{"formula": "ScBiOS2", "sg": "Ima2", "xc": "DFT-r2SCAN", "remark": "doubtful", "electron band mass [mₑ]": 0.35}
{"formula": "Ag2BiGaTe4", "sg": "I-4", "xc": "DFT-r2SCAN", "electron band mass [mₑ]": 0.35}